We ran r2SCAN meta-GGA on MgNSc2Ti in No. 123 and found that its interband ε2 at 0.5 eV is 16, its interband ε2 at 0.75 eV is 22, its interband ε2 at 1 eV is 20, its interband ε2 at 1.25 eV is 20, its interband ε2 at 1.5 eV is 18 and its interband ε2 at 2 eV is 17.

We ran r2SCAN meta-GGA on Ga2La2Sn in No. 127 and found that its perceptual lightness L* is 80, its redness (a*) is 1, its colour coordinate b* is 2 and its CIELAB chroma is 2.

We ran HSE06 hybrid DFT on LaSe3Yb in No. 63 and found that its calculated min. direct gap is 1.20 eV.

When CoYZn in No. 12 is calculated with r2SCAN meta-GGA, the heat of formation is -0.21 eV/atom.

We ran r2SCAN meta-GGA on CoFeNi3 in No. 63 (remark: metallic, and in good metals electrons carry most of the heat) and found that its K/μ is 2.17, its P-wave velocity VP is 6.20 km s⁻¹, its vt is 3.31 km s⁻¹, its average sound velocity is 3.70 km s⁻¹, its Debye temperature TD is 498 K and its lower limit of lattice thermal conductivity is 1.5 W m-1 K-1.

When CoNi4Ga5 in P4/mmm is calculated with r2SCAN meta-GGA, the electron occupation of the 4p subshell per gallium atom is 2.4 and the Ga 4p-band center vs. EF (occupied states) is -4.78 eV.

When Al7PtSr2 in No. 115 is calculated with r2SCAN meta-GGA, the perceptual lightness L* is 82, the redness (a*) is 1, the colour coordinate b* is 0.00 and the CIELAB chroma is 1.

We ran r2SCAN+rVV10 on C2H8N2S2Zn2 in No. 61 and found that its hole effective mass along the c axis is 1.4 m_0, its mh* along a is 1.6 m_0 and its hole eff. mass (b direction) is 19 m_0.

When CdCl2·2H2O in No. 12 is calculated with r2SCAN+rVV10 shifted to the HSE06 gap, the direct absorption onset at α = 1 μm⁻¹ is 5.79 eV, the calculated optical absorption onset relative to Eg is 0.56 eV, the direct absorption onset at α = 10 μm⁻¹ is 6.41 eV, the direct absorption coefficient at 589 nm is 0.00 per μm and the maximum theoretical PV efficiency for a 0.5-micrometer-thick absorber (direct absorption only) is 0.0 %.

When O9P2SrV2 in No. 62 is calculated with r2SCAN+U, the MFA critical temperature Tc is 112 K, the Curie-Weiss temperature θCW is 109 K, the magnon bandwidth is 49 meV, the magnon stiffness is 7.3 meV Å² and the exchange stiffness constant is 0.07 pJ/m.

We ran r2SCAN meta-GGA on YbIrSi in Pnma and found that its R at λ = 450 nm is 41 %, its R at λ = 550 nm is 42 %, its R at λ = 633 nm is 47 % and its R at λ = 650 nm is 48 %.

We ran r2SCAN meta-GGA on Hf3CoB7 in Cmcm and found that its ρ × λ (worst axis) is 23.5 ×10⁻¹⁶ Ω m².

When Hf3ZnN in C2/m is calculated with r2SCAN meta-GGA, the unscreened Drude ħω_p is 2.06 eV, the minimum Drude plasma frequency over polarization directions is 1.68 eV, the position of the lowest plasmon resonance is 16.26 eV, the total solar absorptance of an opaque surface is 47 %, the T_lum (film thickness 10 nm) is 22 % and the spectral extent of optical hyperbolicity is 0.00 eV.

When H4K2NaRb in No. 63 is calculated with r2SCAN shifted to the HSE06 gap, the zero-frequency electronic refractive index is 1.58, the electronic part of the relative permittivity (εel) is 2.50, the refractive index n (λ = 589 nm) is 1.63, the Δn(λ → ∞) is 0.003, the birefringence (λ = 589 nm) is 0.005 and the Abbe value is 18.

When O6TeVZn in No. 15 is calculated with r2SCAN meta-GGA, the principal EFG component Vzz at the Zn site is 4.63 ×10²¹ V/m², the ηQ(Zn) is 0.68, the absolute value of the nuclear quadrupole coupling constant of zinc is 13.7 MHz, the Zn NQR frequency ν_NQR (highest line) is 3.81 MHz, the principal EFG component Vzz at the V site is 4.77 ×10²¹ V/m² and the ηQ(V) is 0.27.

We ran r2SCAN meta-GGA on CoZn2 in No. 63 and found that its principal EFG component Vzz at the Co site is 4.79 ×10²¹ V/m², its ηQ(Co) is 0.08, its absolute value of the nuclear quadrupole coupling constant of cobalt is 48.6 MHz and its Co NQR frequency ν_NQR (highest line) is 10.4 MHz.

We ran r2SCAN+rVV10 on Mg2SBr2 in P-3m1 and found that its DOS effective mass md* of the conduction band is 1.1 m_0, its CB effective density of states at 300 K is 2.9e+19 cm⁻³, its E_CB2 − E_CB1 is 1.37 eV, its mh* is 2.0 m_0, its hole DOS effective mass is 4.6 m_0 and its Nv at 300 K is 2.5e+20 cm⁻³.

When Pu2S6TiTl3 in No. 12 is calculated with r2SCAN meta-GGA, the Bader volume averaged over Tl sites is 29.7 Å³, the Bader volume averaged over Pu sites is 20.5 Å³, the Bader volume averaged over Ti sites is 10.4 Å³ and the Bader volume averaged over S sites is 27.4 Å³.

When B4LuNi in No. 55 is calculated with r2SCAN meta-GGA, the heat of formation is -0.59 eV/atom.

We ran r2SCAN+rVV10 on Cs4PbO4 in P21/c and found that its average partial charge on cesium by Bader partitioning is 0.81 e, its average partial charge on lead by Bader partitioning is 1.77 e and its average partial charge on oxygen by Bader partitioning is -1.26 e.

We ran r2SCAN shifted to the HSE06 gap on AmF6NaRb2 in No. 87 and found that its ordinary refractive index at 589 nm is 1.46 and its index of refraction for c-polarized light (589 nm) is 1.45.

When Cl7Fe2Li2 in No. 12 is calculated with r2SCAN+U+rVV10 shifted to the HSE06 gap, the index of refraction at 589 nm for light polarized perpendicular to the ab-plane is 0.53, the refractive index at 589 nm for light polarized along a is 1.71 and the nb(589 nm) is 1.77.

When double perovskite Ba2DyO6Sb is calculated with r2SCAN meta-GGA, the Bader volume averaged over Ba sites is 22.8 Å³, the Bader volume averaged over Dy sites is 12.7 Å³, the Bader volume averaged over Sb sites is 8.7 Å³ and the Bader volume averaged over O sites is 13.8 Å³.

We ran r2SCAN meta-GGA on LuN7Si4Sr in No. 186 and found that its Bader volume averaged over Sr sites is 17.0 Å³, its Bader volume averaged over Lu sites is 11.5 Å³, its Bader volume averaged over Si sites is 3.3 Å³ and its Bader volume averaged over N sites is 15.5 Å³.

We ran r2SCAN meta-GGA on BaMg6Sr6 in No. 71 and found that its R at λ = 450 nm is 59 %, its R at λ = 550 nm is 63 %, its R at λ = 633 nm is 70 % and its R at λ = 650 nm is 70 %.

We ran r2SCAN meta-GGA on AgMnOS in P4/nmm and found that its electron occupation of the 3p subshell per sulfur atom is 4.9 and its S 3p-band center vs. EF (occupied states) is -3.13 eV.

When Ag5InSn2 in I4/mmm is calculated with r2SCAN meta-GGA, the Ag 4d partial density of states at the Fermi level per eV per Ag atom is 0.051, the In 5s partial density of states at the Fermi level per eV per In atom is 0.16, the In 5p partial density of states at the Fermi level per eV per In atom is 0.30, the Sn 5s partial density of states at the Fermi level per eV per Sn atom is 0.085 and the Sn 5p partial density of states at the Fermi level per eV per Sn atom is 0.49.

We ran r2SCAN meta-GGA on Co2Mn in No. 63 and found that its reflectance trough wavelength is 460 nm and its reflectance R(λ_dip) is 51 %.

When Rh2Sr3 in No. 65 is calculated with r2SCAN meta-GGA (remark: metallic, and in good metals electrons carry most of the heat), the K/μ is 1.93, the P-wave velocity VP is 3.44 km s⁻¹, the vt is 1.90 km s⁻¹, the average sound velocity is 2.12 km s⁻¹, the Debye temperature TD is 198 K and the lower limit of lattice thermal conductivity is 0.40 W m-1 K-1.

When In6NiRh5 in No. 10 is calculated with r2SCAN meta-GGA, the interband ε2 at 3 eV is 9.2 and the interband ε2 at 5 eV is 10.

When LiCaYBr6 in P-31c is calculated with r2SCAN+rVV10 shifted to the HSE06 gap, the zero-frequency electronic refractive index is 1.84, the electronic part of the relative permittivity (εel) is 3.40, the refractive index n (λ = 589 nm) is 1.88, the Δn(λ → ∞) is 0.010, the birefringence (λ = 589 nm) is 0.011 and the Abbe value is 31.

When MgMnNiRh in F-43m is calculated with r2SCAN meta-GGA, the reflectance trough wavelength is 420 nm and the reflectance R(λ_dip) is 42 %.